DFT results

VHfO$_{4}$ (Cmmm), uniaxially strained by +1.6% along [100], zero transverse strain by DFT (PBE) -> density of states within about 0.2 eV of the Fermi level 0.551 states/eV per atom, spin polarisation near the Fermi level 100 %, largest spin moment on one atom 1.056 μB, energy relative to the unstrained cell 4.019 meV/atom, uniaxial stress, positive in tension 6.316 GPa
Ni$_{2}$MoIrSi$_{4}$ (Pm) by PET-OMat-S (machine-learned potential) -> formation energy -0.40 eV per atom
GaAlN2 (P3m1), -1% uniaxial strain along [1-100] by GLLB-SC -> mean electron effective mass 0.26 electron masses
NdLaNa$_{2}$O$_{4}$ (I$\bar{4}$m2), uniaxially strained by +3% along [110], zero transverse strain by MACE-MPA-0 (machine-learned potential) -> energy relative to the unstrained cell 8.022 meV/atom, uniaxial stress, positive in tension 5.157 GPa